{"formula": "GaCrV2O6", "sg": "R3, No. 146", "xc": "r²SCAN+U", "remark": "without LO-TO splitting", "highest-frequency Γ mode without LO–TO splitting [1/cm]": 682}